With r2SCAN+rVV10 with HSE06 band edges, we obtain for cubic BaO (100) on rhombohedral Th3N4 (0001) a hole barrier from the film into the substrate of -1.40 eV and an electron barrier from the substrate into the film of -0.408 eV.
Calculations on rhombohedral Sb2Te3 (0001) on cubic LaP (100) with r2SCAN+rVV10 with HSE06 band edges yield a hole barrier from the film into the substrate of -0.289 eV and an electron barrier from the substrate into the film of -0.152 eV.
Calculations on tetragonal AgGaS2 (103) on tetragonal AgGaSe2 (103) with r2SCAN+rVV10 with HSE06 band edges yield a hole barrier from the film into the substrate of -0.456 eV and an electron barrier from the substrate into the film of 0.426 eV.
Calculations on tetragonal NiSi3P4 (102) on cubic BeSe (110) with r2SCAN+rVV10 with HSE06 band edges yield a hole barrier from the film into the substrate of 1.72 eV and an electron barrier from the substrate into the film of -0.701 eV.
With r2SCAN+rVV10 with HSE06 band edges, we obtain for P42/mnm MgF2(100) on Cmce LaOS(201) a hole barrier from the film into the substrate of -6.05 eV and an electron barrier from the substrate into the film of 1.07 eV.
Calculations on rock-salt LiF (100) on cubic SrF2 (111), coincidence cell 2 with r2SCAN+rVV10 with HSE06 band edges yield a hole barrier from the film into the substrate of -0.00179 eV and an electron barrier from the substrate into the film of 2.78 eV.
Calculations on C2/c YNbO4(010) on C2/c LaNbO4(22-1) with r2SCAN+rVV10 with HSE06 band edges yield a hole barrier from the film into the substrate of -0.694 eV and an electron barrier from the substrate into the film of -0.772 eV.
Calculations on hexagonal CdS (10-10) on hexagonal CdSe (10-10) with r2SCAN+rVV10 with HSE06 band edges yield a hole barrier from the film into the substrate of -0.554 eV and an electron barrier from the substrate into the film of 0.180 eV.
With r2SCAN+rVV10 with HSE06 band edges, we obtain for cubic CdS (110) on cubic InAs (110) a hole barrier from the film into the substrate of -1.31 eV and an electron barrier from the substrate into the film of 0.505 eV.
With r2SCAN+rVV10 with HSE06 band edges, we obtain for trigonal HfS2 (0001) on TiO2 (101) (I4_1/amd) a hole barrier from the film into the substrate of 1.61 eV and an electron barrier from the substrate into the film of -0.132 eV.
Calculations on Fm-3m MgO(100) on P4/nmm AgLaOS(102) with r2SCAN+rVV10 with HSE06 band edges yield a hole barrier from the film into the substrate of -1.52 eV and an electron barrier from the substrate into the film of 2.77 eV.
Calculations on tetragonal BaCu2O2 (100) on foordite SnNb2O6 (100) with r2SCAN+rVV10 with HSE06 band edges yield a hole barrier from the film into the substrate of 0.919 eV and an electron barrier from the substrate into the film of 1.02 eV.